First-principles data

[rev-vdW-DF2] elementary step SiHCl3* → SiCl3* + H* on the Si-terminated (10-12) surface of TaSi2 at a preadsorbed Si coverage of 7.9 nm⁻², surface cell area 1.53 nm²: breaking Si-H bond distance at the TS = 1.58 Å, magnitude of the TS imaginary frequency with the slab atoms held fixed = 117 cm⁻¹, net atomic Bader charges summed over the adsorbate in the transition state = -0.21 e, ZPE correction to E_a,fwd = -0.05 eV
[rev-vdW-DF2] surface reaction SiH3Cl* → SiH2Cl* + H* on silicon-terminated CoSi2(111) precovered with 1.8 PF3/nm², surface cell area 1.12 nm² (remark: the saddle is mainly another motion than the bond's breaking; DFT didn't follow the whole path): breaking Si-H bond distance at the TS = 1.55 Å, magnitude of the TS imaginary frequency with the slab atoms held fixed = 90 cm⁻¹, net atomic Bader charges summed over the adsorbate in the transition state = 0.03 e, ZPE correction to E_a,fwd = -0.06 eV